NiAl [Pm-3m], random distribution of Nb on the Al sublattice, 11.8 per 100 lattice sites, or 24% of the Al sites, begun with parallel moments; DFT-PBEsol; mean absolute value of the on-site magnetic moments mi 0.00 μ_B; highest absolute value of the atom-resolved magnetic moments mi 0.08 μ_B
TiSi [Pnma], random distribution of Ti on the Si sublattice, 6.2 per 100 lattice sites, or 12% of the Si sites, begun with parallel moments; r²SCAN on PBEsol geometries (remark: some moments ended antiparallel, which may not be the lowest order; this functional tends to overestimate metals' moments; relaxed without spin); mean absolute value of the on-site magnetic moments mi 0.06 μ_B; highest absolute value of the atom-resolved magnetic moments mi 0.78 μ_B
Co2Si [Pnma], disorder due to antisite defects, long-range order parameter 0.51, where 1 is ordered and 0 random, begun with parallel moments; LDA on PBEsol geometries (remark: any ferromagnetism of this host is weak, and may not be real; a cell changed shape, which a film might not allow); mean absolute value of the on-site magnetic moments mi 0.27 μ_B; highest absolute value of the atom-resolved magnetic moments mi 1.40 μ_B